DFT results

According to DFT-r2SCAN, Sr2Pt4AgGe3 (P-4m2) has a wavelength (dip in reflectance) of 480 nm and a reflectance (dip in reflectance) of 40 %.